DFT results

With DFT-LDA, we obtain for triclinic Nb2Mo2W2IrPt in P1, triclinic ((4+4) SL) a ΔH_f of -0.2 eV/atom.
Calculations on an ultrathin sheet of CoTe2 (bilayer, 0° twist, Te atop Te) with PW91 yield a workfunction of 4.9 eV.
Calculations on Nb2CN in P-6m2 (1 + 1 superlattice) with r2SCAN meta-GGA yield a DOS within ~0.4 eV of E_F of 0.476 states/eV per atom.
With vdW-DF, we obtain for tetragonal GeSi2 in I4_1/amd, tetragonal a ΔH_f of 0.0 eV/atom.
Calculations on an ultrathin sheet of MoSSe with HSEsol (remark: doubtful) yield a conduction band minimum below the vacuum level of 3.5 eV.
With DFT (PBEsol), we obtain for tetragonal Pb2HfZrO6 in P4mm, tetragonal ((2+2) SL) a volume per atom of 14 Å^3/atom.
Calculations on an ultrathin sheet of PtSe2 (2L, θ = 180°, Se aligned over a deeper Se atom) with HSE06@PBE yield a theoretical E_g^dir of 1.620 eV.
With DFT (PBEsol), we obtain for tetragonal ScInAlN3 in I4mm, tetragonal a volume per atom of 11 Å^3/atom.